Computed values

CsKTl2Se4 (space group I422), I422 order with 33% unlike pairs by PET-MAD-S 1.6+D3(BJ) (machine-learned potential) => total energy minus that of the I422 configuration in which 100% of pairs are unlike -5.702 meV atom⁻¹